First-principles data

According to ωB97X-D3(BJ), gaseous Mg(OEt)⁻ (singlet, anion of: ethoxomagnesium) has an internuclear separation R(Mg–O) of 1.866 Å.

At the ωB97X-D3(BJ) level, gaseous Mg(thd)⁻ (singlet, anion of: (2,2,6,6-tetramethyl-3,5-heptanedionato)magnesium) shows a Mg(center)–O(ligand) distance of 2.104 Å and a bond angle ∠(O–Mg–O) of 81 deg.